First-principles data

formula	space group	system	method	electron affinity [eV]
hexagonal perovskite CsMgCl<sub>3</sub>	-	(11-20) face, thickness t = 11.2 Å	AM05	1.52
NbN	I4<sub>1</sub>md	(1 1 0) face, thickness t = 17.5 Å	PBE	2.62